Simulation summary

[PBEsol] Sn2CuPd (P-3m1): ΔE_f = -0.31 eV/atom
[PBEsol] NbAlO4 (C2/c): isotropic aggregate V_S = 4.265 km/s, Θ_D (elastic) = 673.5 K
[PBEsol] Ni2VSi3 (R3m), point defect Ge_Si (site 2 of 3), 1 out of 12: substitution energy = 0.46 eV
[r2SCAN] perovskite CrYO3, (001) face, 10.4 Å thick film (remark: not the ground state): E_surf = 1.79 J m-2
[PBEsol] Nb2Cr2C3Si (P3m1) (remark: doubtful): DOS within ~0.4 eV of E_F = 0.677 states/eV per atom, spin polarisation near the Fermi level = 16.88 %, max. atomic spin moment m_s = 1.366 μB
[rev-vdW-DF2] Nb2TaZr (P4/mmm), neutral point defect Va_Zr, 32-atom host supercell: DOS within ~0.4 eV of E_F = 1.358 states/eV per atom
[r2SCAN+D3(BJ)] BiScSe3 (R3m), point defect Ti_Sc, 25% Ti doping: a-axis length = 3.961 Å, lattice parameter c = 28.65 Å, average distance from the dopant site to its 6 nearest neighbors = 2.672 Å, change in cell volume per atom = -1.456 %
[HSE06] Sc4Y2O9 (Cm), point defect Ti_Sc (site 3 of 4), 1 out of 8: calculated largest spacing between adjacent energy levels near the Fermi level = 2.678 eV, calculated electronic gap between occupied and empty levels = 2.449 eV, net spin magnetisation per cell = 1 μB, max. atomic spin moment m_s = 0.719 μB
[PBEsol] ZnCdMg2Te4 (R3m), (11-20) face, 11.2 Å thick film: IP = 5.49 eV
[HSE06] Pt5Ti, (100)-oriented film, thickness ≈ 10 Å: DOS within ~0.2 eV of E_F = 0.534 states/eV per atom
[r2SCAN] RhZr6Sb2 (P31m), neutral point defect Va_Zr (13-fold site), 27-atom host supercell: DOS within ~0.4 eV of E_F = 0.874 states/eV per atom
[r2SCAN] Al3Ag4 (I4/mmm), (001) face, 13.9 Å thick film: E_surf = 1.39 J m-2
[N12] PtNaRbAs2 (Cmcm), point defect Si_As, 1 out of 16: substitution energy = 0.86 eV
[HISS+SOC] Zn2SnRb2Te4 (C2/m), (010) face, 8.9 Å thick film: IP = 4.51 eV
[r2SCAN+SOC] GaRhZr (P-62m), (10-10) face, 12.5 Å thick film (remark: doubtful: it includes the strain energy of another functional's geometry): E_surf = 2.09 J m-2
[r2SCAN] CoLiRb2Cl6 (P-3m1), (11-20) face, 10.3 Å thick film: E_surf = 0.23 J m-2
[HSE06] GaAu4La2Ge3 (C222), point defect As_Ge (4-fold site), 1 out of 9: substitution energy = 0.02 eV
[SCAN0] SnCu3Cs2F12 (R-3m), neutral point defect Va_Cu, 36-atom host supercell (remark: not the ground state; doubtful: the moment doesn't fit the electron count, so bands are partly filled on this k-mesh): calculated largest spacing between adjacent energy levels near the Fermi level = 0.648 eV, calculated electronic gap between occupied and empty levels = 0.000 eV, net spin magnetisation per cell = 4 μB, max. atomic spin moment m_s = 1.019 μB
[HSE06] AuRb4KO2Te (P4/mmm): elastic modulus C44 = 7.56 GPa, energy of mixing ΔE_mix (reference states: K5AuO2Te and Rb5AuO2Te, both in space group P4/mmm) = 5.570 meV atom⁻¹, VRH Poisson's ratio = 0.299, polycrystalline longitudinal elastic wave velocity v_l = 2.922 km/s, isotropic aggregate V_S = 1.564 km/s, Θ_D (elastic) = 161.3 K
[PBEsol] FrHPo (Amm2): lowest ω_opt(Γ) (< 0 if imaginary) = 34.58 cm-1
[HSE06] 2H-ScCuO2 (P63/mmc), Ir substituting for Cu, 1 in 8 (remark: doubtful: differences from other cells or methods may come from unequal k-meshes, smearings or other settings): max. atomic spin moment m_s = 1.201 μB
[HSE12] GaInPd2Ca, (100)-oriented film, around 9 Å in thickness, indices relative to the ordered structure's axes, outermost Ga exchanged for Al: calculated energy band gap = 0.00 eV
[PBEsol] InPd5Se (P4/mmm): DOS within ~0.4 eV of E_F = 0.424 states/eV per atom
[PET-OMat-S (machine-learned potential)] ScPtGaAl (Cmc21), Cd substituting for Al, 1 in 8: substitution energy = 1.18 eV